formula	case	method	remark	hole Schottky barrier height with polarization pointing toward the interface [eV]
short-circuited Pd(111)/ZrO2(001)/Pd(111) capacitor with a polar Pca2_1 film	8 cation planes thick, fcc Pd strained to fit the film, abrupt single-domain model, polarization counted from cubic fluorite	spin-polarized r²SCAN+rVV10 on geometries relaxed without spin	the same calculation in HSE06 missed its lab check; the electrode is strained by up to 5.9%	1.57
Pca2_1 ZrO2(001) ferroelectric capacitor with Ni-terminated NiSi2(001) electrodes under short-circuit boundary conditions	8 cation planes thick, fluorite-type NiSi2 strained to fit the film, abrupt single-domain model, polarization counted from cubic fluorite	HSE06 band edges on the r²SCAN+rVV10 line-up	this method missed its lab check; the electrode is strained by up to 5.8%	2.31
Pca21 Hf0.5Zr0.5O2(001) capacitor with VO2-terminated SrVO3(001) electrodes under short-circuit boundary conditions	8 cation planes thick, ordered alloy, cubic perovskite SrVO3 strained to fit the film, abrupt single-domain model, polarization counted from cubic fluorite	LDA on r²SCAN+rVV10 geometries	the same calculation in HSE06 missed its lab check; the electrode is strained by up to 6.8%; an electrode reconstructed; sensitive to spin	1.44
Pca21 ZrO2(001) capacitor with VO2-terminated SrVO3(001) electrodes under short-circuit boundary conditions	8 cation planes thick, cubic perovskite SrVO3 strained to fit the film, abrupt single-domain model, polarization counted from cubic fluorite	RPBE on r²SCAN+rVV10 geometries	the same calculation in HSE06 missed its lab check; the electrode is strained by up to 6.3%; an electrode reconstructed; sensitive to spin	1.59